We ran PET-MAD-S 1.6 (machine-learned potential) on TiMoWSnS8 (space group P-1) and found that its volume per atom is 20.5 A^3/atom. We ran DFT-LDA on a (111) thin film of MgAg3 (thickness ≈ 7 Å) and found that its calculated band gap Eg is 0.00 eV. When a (101) film of MnFe (about 8 Å thick ({111} on the underlying cubic axes), with Co for the outermost Mn) is calculated with DFT (PBEsol) (remark: doubtful), the calculated band gap Eg is 0.00 eV. When RhNiAs (space group P4/nmm) is calculated with SevenNet-l3i5 (machine-learned potential), the heat of formation is -0.42 eV/atom. When a neutral Ge-on-Sn antisite in SnGeSTe (space group R3m) (28-atom cell) is calculated with r2SCAN+rVV10, the average outward relaxation of the first-neighbor shell around the defect is -0.163 Å and the largest atomic shift in the host crystal is 0.170 Å. We ran DFT (PBEsol) on the B2 CoFe(1 1 0) surface (space group Pm-3m) (thickness t = 12.1 Å) and found that its work function is 4.25 eV. When Cu3Al2 (space group C2/m) is calculated with DFT (PBEsol), the minimum interatomic distance is 2.528 Å. We ran rev-vdW-DF2 on Sb substituting for W in WMoSe2Te2 (space group P3m1) (under +2.25% of biaxial strain in the (0001) plane, 1 in 4) and found that its calculated energy of the lowest unoccupied state relative to the highest occupied state is 0.000 eV. When PdBiSb (space group P-1) is calculated with DFT-LDA, the heat of formation is -0.23 eV/atom. We ran vdW-DF-cx on CdZnSb4 (space group F222) (remark: doubtful) and found that its electronic DOS in a window of about ±0.2 eV centered on the Fermi energy is 0.056 states/eV per atom. When the magnesium germanium arsenide(1 1 0) surface (space group I-42d) (thickness t = 10.6 Å) is calculated with DFT (PBEsol), the mean nearest-neighbour distance is 2.452 Å, the vertical distance between the film's topmost and bottommost nuclei is 9.382 Å and the minimum interatomic distance is 2.318 Å. When the PtPdGe2(1 0 0) surface (space group Pmn21) (thickness t = 7.3 Å) is calculated with DFT (PBEsol), the mean nearest-neighbour distance is 2.462 Å, the vertical distance between the film's topmost and bottommost nuclei is 5.559 Å and the minimum interatomic distance is 2.429 Å. When FePtPd2Ni4 (space group P4mm) is calculated with DFT (PBEsol), the electronic DOS in a window of about ±0.4 eV centered on the Fermi energy is 1.205 states/eV per atom, the spin polarisation in the vicinity of the Fermi level is -41.82 % and the maximum local spin moment is 2.937 Bohr magnetons. When N substituting for O (next to 2 Ge and 1 Hf) in HfGe2SiO8 (space group Cmmm) (6.25% N) is calculated with DFT (PBEsol), the unit-cell edge length a is 6.226 Å, the b-axis lattice constant is 6.432 Å, the c-axis lattice parameter is 5.884 Å, the mean dopant–neighbour distance over the 3 closest atoms is 1.987 Å and the relative change in mean atomic volume is 0.712 %. When a neutral native C interstitial in Hf2ZrC2N (space group P3m1) ((0001)-oriented, in-plane biaxial strain of +2.4%, supercell size 24 atoms) is calculated with DFT (PBEsol), the electronic DOS in a window of about ±0.4 eV centered on the Fermi energy is 0.230 states/eV per atom. We ran DFT (PBE) on Au5Sb (space group R32) and found that its calculated band gap Eg is 0.00 eV. We ran DFT (PBEsol) on Pb4SnSe4Te (space group R3m) and found that its volume per atom is 28.8 A^3/atom. When the TiPdGe(10-10) surface (space group P-62m) (thickness t = 15.1 Å) is calculated with DFT (PBE) (remark: doubtful: it includes the strain energy of another functional's geometry), the γ_surf is 1.71 J/m^2. When the zinc-blende Si0.5Ge0.5(1 1 0) surface (hydrogen-terminated film, 9.8 Å thick) is calculated with r2SCAN meta-GGA, the E_vac − E_VBM is 4.67 eV. We ran PBE+D3(BJ) on WMo3SeTe7 (space group Pm) and found that its volume per atom is 23.7 A^3/atom. We ran r2SCAN meta-GGA on Ag3Pt (space group Pm-3m) (remark: doubtful: it includes the strain energy of another functional's geometry) and found that its heat of formation is -0.01 eV/atom. When the PbGe(1 1 0) surface (space group F-43m) (thickness t = 13.6 Å) is calculated with WC (remark: doubtful: it includes the strain energy of another functional's geometry), the γ_surf is 0.59 J/m^2. When a neutral Cs interstitial in CsGaS2-mC16 (space group C2/c) (32-atom cell, from the pure elements) is calculated with DFT-LDA (remark: doubtful: it includes the strain energy of another functional's geometry), the energy of formation is 0.16 eV. When K2Na4MnCl8 (space group I4/mmm) is calculated with DFT (PBEsol), the density ρ is 2.143 g/cm³, the mean nearest-neighbour distance is 2.733 Å, the unit-cell edge length a is 8.220 Å, the c-axis lattice parameter is 11.66 Å, the mean Na–neighbor distance (6 nearest neighbors) is 2.925 Å and the mean K–neighbor distance (6 nearest neighbors) is 2.927 Å. We ran RPBE on a neutral Li interstitial in Sc2AlN3 (space group Immm) (30-atom cell) and found that its calculated largest energy gap near the Fermi level is 0.818 eV and its calculated energy of the lowest unoccupied state relative to the highest occupied state is 0.000 eV. We ran DFT (PBEsol) on the FeB-type titanium monoboride(0 0 1) surface (thickness t = 4.5 Å) and found that its work function is 3.90 eV. We ran DFT (PBE) on BST50 (space group I4mm) and found that its heat of formation is -3.12 eV/atom. When P at the Se position (next to 2 Mo and 1 W) in a sheet of ordered W0.5Mo0.5Se2 (on 1 of 24 sublattice sites) is calculated with GFN1-xTB (tight binding), the calculated largest energy gap near the Fermi level is 1.583 eV and the calculated energy of the lowest unoccupied state relative to the highest occupied state is 0.000 eV. We ran PET-OMat-S (machine-learned potential) on Mn2CdSi (space group P4/mmm) and found that its lowest optical phonon frequency at Γ (imaginary shown as negative) is 94.54 cm⁻¹. When MgPbHfTiO6 (space group R3m) is calculated with DFT (PBE), the heat of formation is -2.59 eV/atom. When a neutral Al vacancy in a sheet of aluminum chloride (supercell of 32 atoms) is calculated with HSE06@PBE, the calculated largest energy gap near the Fermi level is 2.529 eV, the calculated energy of the lowest unoccupied state relative to the highest occupied state is 2.084 eV, the total spin moment per cell is 1 Bohr magnetons and the maximum local spin moment is 0.229 Bohr magnetons. We ran PET-OMAD-S (machine-learned potential) on ordered In0.5Ga0.5Sb (space group P3m1) and found that its c44 is 18.65 GPa, its ν_VRH is 0.291, its Vickers hardness (empirical model) is 3.196 GPa, its longitudinal wave velocity of the polycrystalline aggregate is 3.573 km s⁻¹, its transverse acoustic velocity vT in polycrystalline form is 1.938 km s⁻¹ and its ΘD (elastic) is 203.8 K.